LiCa<sub>3</sub>Ga<sub>3</sub> in C2/m, (20-1)-oriented surface by r2SCAN meta-GGA → specific surface energy 0.64 J m⁻²
CdMoN<sub>2</sub> in P6<sub>3</sub>/mmc, (10-15)-oriented surface by r2SCAN meta-GGA → specific surface energy 1.27 J m⁻²
KEr<sub>4</sub>Ge<sub>4</sub> in Pnma, (011)-oriented surface by r2SCAN meta-GGA → specific surface energy 0.66 J m⁻²
Sc<sub>2</sub>GaGe in Amm2, (111)-oriented surface by r2SCAN meta-GGA → specific surface energy 1.21 J m⁻²
AgCd<sub>2</sub>GaS<sub>4</sub> in Pmn2<sub>1</sub>, (120)-oriented surface by r2SCAN+rVV10 → specific surface energy 0.52 J m⁻²
Li<sub>3</sub>Sn<sub>4</sub>Se<sub>8</sub> in R-3m, (0001)-oriented surface by r2SCAN+rVV10 → specific surface energy 0.42 J m⁻²
La2BC in C2/m, (40-3) surface by r2SCAN meta-GGA → specific surface energy 0.72 J m⁻²
Sc<sub>4</sub>ZrN<sub>5</sub> in Immm, (105)-oriented surface by r2SCAN meta-GGA → specific surface energy 1.43 J m⁻²